Computed values

Q: What does ωB97M-V//PBE0-D3(BJ) give for the gas-phase reaction Sc(OEt)3 + H2O → Sc(OH)(OEt)2 + EtOH (remark: not checked against measurements)?
A: The Gibbs energy of reaction at 298 K and 1 bar is 1 kJ/mol, the Gibbs energy of reaction at 500 K and 1 bar is -4 kJ/mol and the Gibbs energy of reaction at 700 K and 1 bar is -11 kJ/mol.

Q: What does ωB97M-V//PBE0-D3(BJ) give for the gas-phase reaction AlMeCl2(AsH3) → AlMeCl2 + AsH3 (remark: this method missed its lab check)?
A: The Gibbs energy of reaction at 298 K and 1 bar is 1 kJ/mol, the Gibbs energy of reaction at 500 K and 1 bar is -29 kJ/mol and the Gibbs energy of reaction at 700 K and 1 bar is -59 kJ/mol.